Computed values

With MACE-MPA-0 (machine-learned potential), we obtain for TiV2Nb2Cr2 [#12] a transverse sound velocity vt of the polycrystalline aggregate of 2.359 km s⁻¹ and a Debye temperature from elastic constants of 324.3 K.
Calculations on Lu3ScGe4 [#8] with PET-OMat-S (machine-learned potential) yield a transverse sound velocity vt of the polycrystalline aggregate of 2.479 km s⁻¹ and a Debye temperature from elastic constants of 296.8 K.
With PET-OMat-S (machine-learned potential), we obtain for RhCuNi2Pd2 [#107] a transverse sound velocity vt of the polycrystalline aggregate of 2.541 km s⁻¹ and a Debye temperature from elastic constants of 359.4 K.
Calculations on ordered Cs0.75K0.25Au [#229] with PET-OMAD-S+D3(BJ) (machine-learned potential) yield a transverse sound velocity vt of the polycrystalline aggregate of 1.145 km s⁻¹ and a Debye temperature from elastic constants of 120.7 K.
Calculations on ordered Ba0.5Sr1.5Au3 [#38] with PET-OMAD-S (machine-learned potential) yield a transverse sound velocity vt of the polycrystalline aggregate of 1.265 km s⁻¹ and a Debye temperature from elastic constants of 140.7 K.
Calculations on NiPdAuZn3 [I4/mmm] with GGA-PBEsol yield a transverse sound velocity vt of the polycrystalline aggregate of 2.162 km s⁻¹ and a Debye temperature from elastic constants of 303.9 K.
With PET-OMAD-S+D3(BJ) (machine-learned potential), we obtain for Cs4MgAsP [#160] a transverse sound velocity vt of the polycrystalline aggregate of 1.277 km s⁻¹ and a Debye temperature from elastic constants of 122.1 K.
With r²SCAN, we obtain for Ge4Si9C [Cm] a transverse sound velocity vt of the polycrystalline aggregate of 4.500 km s⁻¹ and a Debye temperature from elastic constants of 553.7 K.
Calculations on ordered Sn1.5Ge1.5N4 [#44] with HSE yield a transverse sound velocity vt of the polycrystalline aggregate of 4.275 km s⁻¹ and a Debye temperature from elastic constants of 627.2 K.
With GGA-PBEsol, we obtain for Cs2Al2P2S [C2/m] a transverse sound velocity vt of the polycrystalline aggregate of 2.369 km s⁻¹ and a Debye temperature from elastic constants of 259.9 K.
With PET-OMat-S (machine-learned potential), we obtain for Li4Ba2SrCaBi4 [C2/m] a transverse sound velocity vt of the polycrystalline aggregate of 1.936 km s⁻¹ and a Debye temperature from elastic constants of 202.9 K.
Calculations on ordered FeSi1.25Ge0.75 [#5] with r²SCAN yield a transverse sound velocity vt of the polycrystalline aggregate of 3.802 km s⁻¹ and a Debye temperature from elastic constants of 508.1 K.